## SiC in Cm
r²SCAN+rVV10 results
electronic density of states near the Fermi level (within about 0.4 eV): 0.071 states/eV per atom

## Nb2AlC MAX phase, molybdenum substituting for aluminum (MoAl), 1 of 8 replaced
HSE06 results
electronic density of states near the Fermi level (within about 0.4 eV): 0.345 states/eV per atom

## BaCa4Zn in P4/mmm
SOGGA results
electronic density of states near the Fermi level (within about 0.4 eV): 1.175 states/eV per atom

## SrCa3Zn2 in P4mm, neutral strontium vacancy (VSr), 24-atom host supercell
SG4 results
electronic density of states near the Fermi level (within about 0.4 eV): 0.888 states/eV per atom

## Mg2YPd in Cmcm, platinum substituting for palladium (PtPd), 1 of 6 replaced
r²SCAN+SOC results
electronic density of states near the Fermi level (within about 0.4 eV): 0.527 states/eV per atom

## YbCuPbSe3 in Cmcm, silver substituting for copper (AgCu), 1 of 6 replaced
HSE06 results
electronic density of states near the Fermi level (within about 0.4 eV): 0.556 states/eV per atom

## Sc3InO2 in Pmmn
MS-PBEl results
electronic density of states near the Fermi level (within about 0.4 eV): 0.337 states/eV per atom

## Hf3N in P6322
HSE06 results
electronic density of states near the Fermi level (within about 0.4 eV): 0.276 states/eV per atom

## Co4CuAl5 in P4/mmm
GGA-PBEsol results
electronic density of states near the Fermi level (within about 0.4 eV): 0.432 states/eV per atom

## Y2IrSi2 in C2/m, silver substituting for iridium (AgIr), 1 of 6 replaced
LDA results
electronic density of states near the Fermi level (within about 0.4 eV): 0.615 states/eV per atom

## MgSc3Au2 in Pmc21, neutral magnesium vacancy (VMg), 24-atom host supercell
GGA-PBEsol results
electronic density of states near the Fermi level (within about 0.4 eV): 0.836 states/eV per atom

## YRu2Ge2 in I4/mmm, Si substituting for Ge, 1 in 10
r²SCAN results
electronic density of states near the Fermi level (within about 0.4 eV): 0.482 states/eV per atom

## MnFe2Ni9 in Cmmm, silver substituting for nickel (AgNi) (site 4 of 4), dopant: Ag, 5.56%
GGA-PBEsol results
electronic density of states near the Fermi level (within about 0.4 eV): 0.825 states/eV per atom
spin polarization near the Fermi level: -38.44 %
total magnetization of the cell: 28.25 μ_B
maximum atom-resolved spin moment: 3.304 μ_B

## Hf5Ge3 in P63/mcm, niobium substituting for hafnium (NbHf) (8-fold site), 1 of 20 replaced
SG4 results
electronic density of states near the Fermi level (within about 0.4 eV): 0.510 states/eV per atom

## Hf6PdIn2 in P-62m, cadmium substituting for indium (CdIn), 1 of 6 replaced
r²SCAN+SOC results
electronic density of states near the Fermi level (within about 0.4 eV): 0.895 states/eV per atom

## Hf3Se in I-4
r²SCAN results
electronic density of states near the Fermi level (within about 0.4 eV): 0.596 states/eV per atom

## Ca2Au3InGa4 in P-4m2, neutral calcium on the gold site (CaAu) (5-fold site), 30-atom host supercell
r²SCAN+D3(BJ)-ATM results
electronic density of states near the Fermi level (within about 0.4 eV): 0.373 states/eV per atom

## TiTa5W6 in Immm
r²SCAN results
electronic density of states near the Fermi level (within about 0.4 eV): 0.870 states/eV per atom

## Sc3PdO in Cmcm
HSE06 results
electronic density of states near the Fermi level (within about 0.4 eV): 0.567 states/eV per atom

## NiAu3 in I4/mmm
GGA-PBEsol results
electronic density of states near the Fermi level (within about 0.4 eV): 0.735 states/eV per atom

## TaNbC in P3m1, scandium substituting for niobium (ScNb) (site 4 of 5), dopant: Sc, 20%
r²SCAN+SOC results
electronic density of states near the Fermi level (within about 0.4 eV): 0.412 states/eV per atom

## ScNb2Rh9 in P4/mmm
HSE06 results
electronic density of states near the Fermi level (within about 0.4 eV): 0.498 states/eV per atom
isotropic shear modulus μ (Hill approximation): 150.9 GPa
aggregate Young's modulus Y (VRH): 377.7 GPa
elastic stiffness c11: 410.6 GPa
elastic stiffness c12: 173.9 GPa
elastic stiffness c13: 179.5 GPa

## Fe3C-type Pt3Si, cobalt substituting for platinum (CoPt) (site 2 of 2), 1 of 24 replaced
r²SCAN+rVV10 results
electronic density of states near the Fermi level (within about 0.4 eV): 0.320 states/eV per atom
spin polarization near the Fermi level: -6.63 %
total magnetization of the cell: 1.702 μ_B
maximum atom-resolved spin moment: 1.831 μ_B

## Sr5Pd2Ag in Fmmm, neutral strontium vacancy (VSr) (4-fold site), 32-atom host supercell
HISS results
electronic density of states near the Fermi level (within about 0.4 eV): 0.514 states/eV per atom

## FeMn2S4 in Cm
LDA results
electronic density of states near the Fermi level (within about 0.4 eV): 0.874 states/eV per atom
maximum atom-resolved spin moment: 3.136 μ_B

## LaPdGa in P31m, zinc substituting for gallium (ZnGa), 1 of 9 replaced
GGA-PBEsol results
electronic density of states near the Fermi level (within about 0.4 eV): 0.624 states/eV per atom

## LaNi2In in Pmma
r²SCAN+SOC results
electronic density of states near the Fermi level (within about 0.4 eV): 0.647 states/eV per atom

## Ti2PdCu2Zn2 in R-3m, neutral Pd-on-Zn antisite, 28-atom cell
HISS results
electronic density of states near the Fermi level (within about 0.4 eV): 0.344 states/eV per atom
spin polarization near the Fermi level: -8.76 %
total magnetization of the cell: 5.38 μ_B
maximum atom-resolved spin moment: 1.059 μ_B

## TaWCr4 in F-43m
HISS results
electronic density of states near the Fermi level (within about 0.4 eV): 0.757 states/eV per atom

## Ca3Cu7Ga2 in C2/m
SOGGA results
electronic density of states near the Fermi level (within about 0.4 eV): 0.463 states/eV per atom

## Pt3GaO8 in R-3m
LDA results
electronic density of states near the Fermi level (within about 0.4 eV): 0.597 states/eV per atom

## BaMnFeP2 in I-4m2, Cl substituting for P, 1 in 10
GGA-PBEsol results
electronic density of states near the Fermi level (within about 0.4 eV): 0.859 states/eV per atom
spin polarization near the Fermi level: -13.78 %
maximum atom-resolved spin moment: 0.621 μ_B